* Mg8Pt2Cu intermetallic (C2/m, no. 12): r2SCAN hyperbolic window width 0.00 eV, average interband ε₂ between 800 and 2500 nm 42
* scandium iron boride ScFe4B (P6/mmm, no. 191): r2SCAN absorption cross section per unit volume of a small sphere in water from 400 to 700 nm 15 μm²/μm³, absorption cross section per unit volume of a small sphere in water from 700 to 1350 nm 4.4 μm²/μm³
* Cd2YSbO6 (R3, no. 146): r2SCAN calculated energy gap 2.51 eV
* V5W2Al intermetallic (I4/mmm, no. 139): r2SCAN shear modulus 92.5 GPa, elastic modulus (E) 243 GPa, Poisson's ratio σ 0.31, crystal density 9.58 g/cm3, bulk modulus under hydrostatic loading 218 GPa, universal elastic anisotropy (AU) 0.04
* C24H24N10O8Zn (P-1, no. 2): r²SCAN+rVV10 E(VB) − E(VB−1) 0.00 eV
* sarcopside-type Ni3(PO4)2 (P21/c): r²SCAN+U DOS effective mass md* of the conduction band 6.6 m_0, effective DOS Nc (T = 300 K) 4.2e+20 cm⁻³, E(next same-spin CB) − E(lowest CB) 0.00 eV, absolute energy difference between the majority- and minority-spin conduction band edges 0.09 eV, hole effective mass 7.9 m_0, valence band DOS mass 6.3 m_0
* Mg2Ag3SbO6 (P3112, no. 151), 121Sb Mössbauer effect: r2SCAN Sb isomer shift δ (vs. InSb) 7.67 mm/s, Sb quadrupole coupling constant -2.14 mm/s, main component Vzz of the EFG tensor at Sb 4.87 ×10²¹ V/m², Sb-site field-gradient asymmetry parameter 0.01
* cesium zinc manganese iodide CsZn2MnI8 (R-3, no. 148): r²SCAN+U+rVV10 main component Vzz of the EFG tensor at Cs 1.70 ×10²¹ V/m², Cs-site field-gradient asymmetry parameter 0.00, Cs NQCC (absolute value) 0.141 MHz, frequency of the uppermost Cs NQR line 0.030 MHz, main component Vzz of the EFG tensor at Zn -1.38 ×10²¹ V/m², Zn-site field-gradient asymmetry parameter 0.00
* SrCrTiP3O12 (R3c, no. 161): r²SCAN+U calculated Eg (direct) 2.62 eV
* AuTl2AsBr6 (P1, no. 1): r²SCAN + spin-orbit coupling spin splitting ΔEVB 43 meV, SOC-induced conduction-band spin splitting 7 meV, conduction-band spin-splitting coefficient α 0.24 eV Å
* Tb2Pt7In16 intermetallic (Cmmm, no. 65): r2SCAN shortest Pt–In bond length 2.73 Å, shortest Tb–Pt bond length 3.19 Å
* strontium nickel fluoride SrNiF5 (C2/c, no. 15): r²SCAN+U maximum integrated spin magnetization within an atomic sphere 0.90 μB, mean spin-splitting energy over the uppermost 1 eV of the occupied bands 0.011 eV, mean spin-splitting energy over the first 1 eV of the unoccupied bands 0.001 eV, energy difference E_non-AM − EAM between the most stable non-altermagnetic and altermagnetic orders 0.0 meV per magnetic atom
* BiC3N3H6S6 (P-1, no. 2): r²SCAN shifted to the HSE06 gap + spin-orbit coupling n (λ = 589 nm, E at 49° to a) 2.30, 589 nm refractive index for polarization 32° off the c-axis 2.56, n (λ = 589 nm, E at 41° to a) 2.71
* Ca4Zn3Si (Pmm2): r2SCAN main component Vzz of the EFG tensor at Si -1.76 ×10²¹ V/m², Si-site field-gradient asymmetry parameter 0.19
* CoPd6Au intermetallic (P4/mmm, no. 123): r2SCAN cobalt site moment 2.34 μB
* lanthanum zirconium phosphide LaZrP2 (R-3m, no. 166): r2SCAN shortest Zr–P bond length 2.71 Å, shortest La–P bond length 2.95 Å